Computed values

Calculations on a surface O atom (bonded to H and Si, and to Mo of the adsorbate; donating an H bond to O; level with the adsorbate-free surface's top heavy atom) beside intact adsorbed MoOCl4 on amorphous SiO2 bearing 4.1 OH groups per square nanometer (coverage 0.69 per nm²) with HSE06 ΔSCF on r2SCAN+rVV10 geometries (remark: its lab check passed, but had no case like this; one small patch, and a learned potential made the glass; the surface is metastable, as it has a lower form) yield an O 1s BE (vs. E_vac of the adsorbate-free surface, one-point calibration to experiment) of 538.36 eV and an O 1s binding energy shift relative to the substrate peak of 0.19 eV.
With RPBE on rescaled r2SCAN geometries, we obtain for a free-standing 0.78 nm thick (001) film of MoSi2 in I4/mmm (6 atomic layers, both faces Si-terminated and cut 1.29 Å above the next Mo layer, 300 K, current along [110]) (remark: not checked against measurements; very sensitive to the Fermi level) a ballistic conductance per width G/W at -0.2 eV relative to the Fermi level of 7.83 G₀/nm, a ballistic conductance per width G/W at -0.1 eV relative to the Fermi level of 5.27 G₀/nm, a ballistic conductance per width G/W at +0.1 eV relative to the Fermi level of 5.40 G₀/nm and a ballistic conductance per width G/W at +0.2 eV relative to the Fermi level of 6.54 G₀/nm.
With ωB97M-V/SMD//B3LYP-D4, we obtain for the third intermediate in the aqueous cleavage of the Si-N bond of Si(SiH3)(NH2)2-NHSiH3 (a cluster model of silicon-rich nitride) by water (3 further explicit waters, in pure water, associative path; at this point: adduct) a Si-N WBO (bond to leaving group) of 0.35, a partial charge on the central Si from IAO population analysis of 1.38 e, an IAO-derived partial atomic charge on the N being displaced of -0.94 e and a Si-O WBO (newly formed bond) of 0.90.
Calculations on wurtzite Al0.75Sc0.25N with 16.7% Ga on the cation sublattice ((0001) film at -1% biaxial strain, one quasi-random Al28Sc12Ga8N48 cell, uniform polarization reversal through the layered hexagonal structure) with DFT (LDA) (remark: not checked against measurements) yield a transition-state energy for polarization switching, relative to the initial polar state of 369.6 meV per formula unit and an energy difference between the reversed and initial states at fixed dopant positions of 4.2 meV per formula unit.
Calculations on an undercoordinated Ge site (one dangling bond, three bonds to Ge) near the interface of a nitrided GeO2 film with its Ge(001) substrate (0.9 Å into the Ge from interface 2, total charge 0, reaction: Ge• + H2 → Ge-H + H) with DFT (r2SCAN) (remark: one path at one site in one model; the released atom ends up bonded, not free; not checked against measurements) yield an ETS − EIS of 1.63 eV, an activation energy for the reverse reaction, Ea,r of 0.77 eV and an energy of the final state relative to the initial state of 0.85 eV.
Calculations on the gas-phase ion-pair formation e⁻ + GeH2FCl → GeH2F⁺ + Cl⁻ + e⁻ with r2SCAN-D4//ωB97X-D3(BJ) (remark: not checked against measurements) yield a thermochemical threshold at 0 K of 8.96 eV.
With HSE06 on r2SCAN geometries, we obtain for a Zn atom (bonded to 4 O; to 3 O without the defect; 2.33 Å from the defect) at an O vacancy holding one H (charge +1; as H on metal; the missing O was bonded to 2 Ga and 1 Zn; nearest metals Ga at 1.7 Å, Ga at 1.9 Å, Zn at 2.3 Å, Ga at 3.6 Å and In at 3.8 Å) in low-density amorphous InGaZnO4 (4.75 g/cm³) (remark: such values missed their lab check; a learned potential made the glass) a ⁶⁷Zn quadrupole coupling C_Q (eQV_zz/h) of -32.6 MHz.
Calculations on wurtzite GaN with 45.8% Sc on the cation sublattice (stress-free, one quasi-random Ga26Sc22N48 cell) with r2SCAN+rVV10 yield a cell volume normalized per cation site of 25.13 Å³, a c/a of 1.539 and a u_avg (wurtzite internal parameter) of 0.3928.
Calculations on a Si atom (in C3H9OSi; bonded to O and 2 C, and to O of the surface) of reacted SiMe3(OMe) (split into C3H9OSi (on Al and O) and CH3 (on Al)) on bare α-Al2O3(0001) (coverage 0.73 per nm²) with PBEsol ΔSCF on r2SCAN+rVV10 geometries (remark: not checked against measurements; other products may be lower) yield a core-level Si 2p3/2 binding-energy shift (relative to Si bonded to O and 3 C in gaseous SiMe3(OMe)) of 0.83 eV.
Calculations on Cl-covered InP(110) at a coverage of 1.4 Cl atoms/nm², starting from the clean surface (1.47 nm² cell) with rev-vdW-DF2//r2SCAN+rVV10 (remark: r2SCAN+rVV10 missed its lab check on level shifts) yield a change in the vacuum level from the unmodified surface, with potentials aligned deep in the slab of 0.41 eV.
With r2SCAN with spin–orbit coupling + Boltzmann transport with a constant mean free path, we obtain for BaCuAs in P63/mmc (r2SCAN structure) (remark: the same calculation in r2SCAN missed its lab check; without dispersion, so weakly bound layers or chains may lie too far apart; its Fermi surface is small, so slight doping could change this greatly; it has a gap, or nearly one, in some functional, so may be no metal; the mean Hall coefficient's sign depends on the scattering that is assumed; so anisotropic that a polycrystal's value can lie far from the mean) a weak-field ordinary Hall coefficient at 295 K with the magnetic field along the a axis of -148 ×10⁻¹⁰ m³/C, a low-field ordinary Hall coeff. (295 K, B ∥ c, n-type negative) of 103 ×10⁻¹⁰ m³/C and a direction-averaged ordinary low-field Hall coefficient RH at 295 K (negative for electrons) of -64.4 ×10⁻¹⁰ m³/C.
Calculations on C-site Pd in 3C-SiC in No. 216 (charge +2, no free-carrier scattering) with PBEsol (partly with r2SCAN force constants) + T-matrix and Boltzmann transport (remark: the same calculation in r2SCAN missed its lab check on dopants that give free carriers; the defect's scattering is probably a little low; may not be converged in the phonon mesh; from a small supercell, whose images affect the defect strongly) yield a defect concentration nd that lowers κL by 10% at 300 K of 4.8e+18 cm⁻³ and a defect concentration nd that lowers κL by 50% at 300 K of 5.8e+19 cm⁻³.
With PBE0-D3(BJ)/SMD//B3LYP-D4, we obtain for the aqueous cleavage of the Zn-O bond of Zn(OH)(H2O)2-OSn(OH)3 (a cluster model of an oxide of In, Ga, Zn or Sn, such as IGZO or ITO) by H2O2 (keeping its O-O bond) (3 further explicit waters, etchant at 1 mol/L, a path on which the metal first binds the new group) (remark: this method missed its lab check; includes the metal's uptake of water; the metal may hold too few waters; forms with a further bridge, which can be much lower, were left out) a ΔGRC relative to isolated reactants (T = 25 °C) of -67.8 kJ/mol, a free energy of the Zn–O bond-forming transition state TS1 relative to the isolated reactants at 25 °C of -47.6 kJ/mol, a Gibbs free energy of the intermediate (bond intact, new non-water ligand on the metal) relative to the separated reactants at 25 °C of -57.0 kJ/mol, a Gibbs energy of the second transition state relative to the separated reactants (2 Zn-O bonds break, 25 °C) of -36.2 kJ/mol and a Gibbs free energy of the product complex relative to the separated reactants at 25 °C of -48.1 kJ/mol.
Calculations on the reaction Mo(CO)6 → Mo(CO)5* + CO* at a full inhibitor layer of butylamine (bound by BuNH2 → C4H10N* + ½ H2; 6.1 per nm²), less one molecule per cell, on bare W(110) surface (1.48 nm² cell, gas at 10 Pa) with transition-state theory on r2SCAN+rVV10 (remark: not checked against measurements; from a constrained structure, not a true saddle; the inhibitors move aside, over an unknown barrier; the top may be a constrained point on the way into the layer; with estimated vibrations) yield an Arrhenius activation energy Ea with the adsorbed state as initial state, T = 250 °C of 2.67 eV, a log10 of the attempt frequency for reaction from the adsorbed state in s⁻¹ at 250 °C of 10.4, a log10[k(250 °C)/s⁻¹] for the adsorbed precursor state reacting of -15.4, a log10 of the reverse rate constant in s⁻¹ at 250 °C of -23.7 and a log10 of the reactive sticking probability at 250 °C of -29.0.
With PBEsol on r2SCAN+rVV10 geometries, we obtain for a (21-30) 180° domain wall decorated with an oxygen vacancy in wurtzite ZnO (an IDB* with a kink every 2½ cells, whose step moves those kinks, charge +2, one defect per 89 Å² of wall) (remark: not checked against measurements) a domain-wall propagation barrier in the absence of the defect, at equal wall area of 0.482 eV.
Calculations on a substrate-free film of 8 cation planes cut parallel to (100) from a halite-type MgO crystal (Fm-3m) (2×2 cell, with 2 H2O taken up on each face per 35 Å² cell) with r2SCAN on r2SCAN+rVV10 geometries (remark: not checked against measurements) yield an energy relative to the bulk rock salt (Fm-3m) phase and free H2O at 0 K of 61.6 meV per cation.